Q: What does r2SCAN+U give for Li3VF6 in Pna21?
A: The electrons per atom (filled shells, V 3d) is 2.9, the band centre from the valence band top (filled shells, V 3d) is -2.37 eV, the electrons per atom (filled shells, F 2p) is 5.7 and the band centre from the valence band top (filled shells, F 2p) is -4.72 eV.

Task: estimate the r2SCAN result for orthorhombic Ni2CoSe2 in Ibam, No. 72.
Answer: electrons per atom (filled shells, Ni 3d) 8.9, band centre from the Fermi level (filled shells, Ni 3d) -1.91 eV, electrons per atom (filled shells, Co 3d) 7.9, band centre from the Fermi level (filled shells, Co 3d) -2.14 eV, electrons per atom (filled shells, Se 4p) 4.5 and band centre from the Fermi level (filled shells, Se 4p) -5.51 eV

Q: What does r2SCAN+U give for orthorhombic K2CrOF5 in Cmcm, No. 63?
A: The electrons per atom (filled shells, F 2p) is 5.6 and the band centre from the valence band top (filled shells, F 2p) is -2.44 eV.

Q: What does r2SCAN+rVV10 give for triclinic Hg2NpO4 in P-1, No. 2?
A: The electrons per atom (filled shells, Hg 5d) is 9.9, the band centre from the valence band top (filled shells, Hg 5d) is -5.91 eV, the electrons per atom (filled shells, Np 6d) is 1.6, the band centre from the valence band top (filled shells, Np 6d) is -4.08 eV, the electrons per atom (filled shells, Np 5f) is 3.6 and the band centre from the valence band top (filled shells, Np 5f) is -1.91 eV.

Q: What does r2SCAN give for HfO2 in Pbca?
A: The electrons per atom (filled shells, Hf 5d) is 1.6, the band centre from the valence band top (filled shells, Hf 5d) is -3.50 eV, the electrons per atom (filled shells, O 2p) is 4.9 and the band centre from the valence band top (filled shells, O 2p) is -2.49 eV.

Q: What does r2SCAN give for trigonal Cs3RbCd2F9 in P-3m1, No. 164?
A: The electrons per atom (filled shells, Cs 5p) is 6.0, the band centre from the Fermi level (filled shells, Cs 5p) is -5.35 eV, the electrons per atom (filled shells, Rb 4p) is 5.9, the band centre from the Fermi level (filled shells, Rb 4p) is -7.32 eV, the electrons per atom (filled shells, Cd 4d) is 9.8 and the band centre from the Fermi level (filled shells, Cd 4d) is -5.50 eV.

Q: What does r2SCAN+U give for YMn2PaO8 in C2?
A: The electrons per atom (filled shells, Pa 5f) is 1.5, the band centre from the valence band top (filled shells, Pa 5f) is -1.93 eV, the electrons per atom (filled shells, O 2p) is 4.8 and the band centre from the valence band top (filled shells, O 2p) is -2.52 eV.

Q: What does r2SCAN+rVV10 give for orthorhombic In2Bi in Fmmm, No. 69?
A: The electrons per atom (filled shells, In 5s) is 1.4, the band centre from the Fermi level (filled shells, In 5s) is -4.44 eV, the electrons per atom (filled shells, In 5p) is 1.6, the electrons per atom (filled shells, Bi 6s) is 1.8, the band centre from the Fermi level (filled shells, Bi 6s) is -10.69 eV and the electrons per atom (filled shells, Bi 6p) is 3.0.